DFT results

[PBEsol] wurtzite zinc monoxide, (101̄0) face, 5.7 Å slab: surface energy = 1.18 J m-2
[revTPSS] InAlPSb (R3m), (112̄0) face, 10.7 Å slab: electron affinity χ = 4.21 eV
[LDA (VWN)] FeCoMn₂ (F4̄3m), (110) face, 4.0 Å slab: net magnetization = 2.87 μB/atom
[HSE06] B3 aluminum monophosphide: calculated smallest direct gap = 4.027 eV [experimental value: smallest direct gap 3.58 eV (zincblende, 300 K)]